Calculated properties

the gas-phase reaction TaCp(CO)4 → TaCp(CO)3 + CO; ωB97M(2)//PBE0-D3(BJ) (remark: not checked against measurements; a ground state's spin is unsure); reaction enthalpy at 298 K 213.0 kJ/mol
Cl atom elimination from VCl₃I upon gas-phase electron capture to leave the VCl₂I⁻ anion; B2GP-PLYP-D3(BJ)//ωB97X-D3(BJ) (remark: not checked against measurements); thermochemical threshold energy at 0 K 0.41 eV
amorphous Si₃N₄ film surface with NH₂ and NH site densities of 4.3 and 4.3 nm⁻², respectively, reaction Ru(chd)(CO)3 → Ru(chd)(CO)2* + CO (Ru(chd)(CO)3 = tricarbonyl(1,3-cyclohexadiene)ruthenium) at a full inhibitor layer of acetylacetone (enol) (bound by Hacac + NH2* → C5H7O2* + NH3; 3.4 per nm²), less one molecule per cell,, 1.16 nm² slab cell, gas phase at 10 Pa; transition-state theory on optB88-vdW//r2SCAN+rVV10 (remark: not checked against measurements; a lower path may exist; from a constrained structure, not a true saddle; its edge-sharing tetrahedra may be unusually reactive; one patch of a glass that a learned potential made; the slab has a lower form; with estimated vibrations); log10 of the rate constant of the reaction from the adsorbed state in s⁻¹ (250 °C) -8.5
amorphous In-Ga-Zn oxide (In:Ga:Zn = 10:1:1), O atom (bonded to 3 In; 3.52 Å from the defect) at an O vacancy (charge 0; the missing O was bonded to 3 In; nearest metals In at 1.9 Å, In at 2.0 Å, In at 2.3 Å, In at 3.5 Å and In at 3.8 Å); HSE06 on r2SCAN geometries (remark: such values missed their lab check; a learned potential made the glass; it may ionize in a larger cell); quadrupole coupling C_Q of ¹⁷O 5.57 MHz
CH₃NH* → CH₂NH* + H* step on the Si-terminated RhSi(011) slab (MnP prototype, axes b < a < c); r2SCAN+rVV10//rev-vdW-DF2 (remark: the same calculation in rev-vdW-DF2 missed its lab check); activation barrier from the adsorbed reactant 0.94 eV
ZrCp(NMe2)3 adsorbed on bare RuAl(110), intact molecule, surface coverage 1.00 nm^-2; rev-vdW-DF2 (remark: the same calculation in r2SCAN+rVV10 missed its lab check); adsorption energy (negative if bound) -2.60 eV
interstitial H near the Si₃N₄/GaN interfaces on both polar faces, 5.4 Å into the GaN from interface 2, the N face, (000-1), of GaN against Si3N4, bonded to 1 Ga + 1 N at charge +1, bonded to 3 Ga at charge -1; TASK (remark: one site in one model; the H stays a proton, with its electrons on the stack's own atoms; the same calculation in HSE06 missed its lab check); effective correlation energy U (charge 0) -2.06 eV
surface reaction [Ir(CH₃C(O)CC(CH₃)O)(acac)]_ad → [Ir(acac)]_ad + [CH₃C(O)CC(CH₃)O]_ad on the (211) facet of Ir, acac: acetylacetonate; harmonic transition-state theory on r2SCAN+rVV10//rev-vdW-DF2 (remark: the same calculation in rev-vdW-DF2 missed its lab check on barriers); log10 of the forward rate constant in s⁻¹ (200 °C) 3.3; log10 of the forward rate constant in s⁻¹ (300 °C) 4.8; log10 of the forward rate constant in s⁻¹ (400 °C) 5.8; log10 of the backward rate constant in s⁻¹ (300 °C, per site at unit coverages) 3.3